Simulation summary

crystal & symmetry & system & method & remark & result \\
\hline
Pd2Al3 & P-3m1 & Al vacancy & r2SCAN + transition-state theory with r2SCAN vibrations & this method missed its lab check on diffusion in compounds & log₁₀ of the defect's own diffusivity parallel to c (cm²/s, not multiplied by defect concentration) at 300 °C -11.1 \\
tetragonal Al3 Nb1 & I4/mmm, tetragonal & Al vacancy, tetragonal D0_22-ordered, space group I4/mmm (No. 139) & RPBE + transition-state theory with r2SCAN vibrations & the same calculation in r2SCAN missed its lab check on diffusion in compounds & log₁₀ of the defect's own diffusivity parallel to c (cm²/s, not multiplied by defect concentration) at 300 °C -11.5 \\
tetragonal Al2 Cu1 & I4/mcm, tetragonal & Al vacancy & PBEsol + transition-state theory with r2SCAN vibrations & the same calculation in r2SCAN missed its lab check on diffusion in compounds & log10 of the defect diffusivity in the basal plane in cm²/s at 300 °C -7.1 \\
cubic Al1 Ir1 & Pm$\bar{3}$m, cubic & Al self-interstitial & RPBE + transition-state theory with r2SCAN vibrations & the same calculation in r2SCAN missed its lab check on diffusion in compounds; a lower path may exist & log10 D$_d$ (D$_d$ in cm²/s, diffusivity of the defect itself, T = 300 °C) -5.4 \\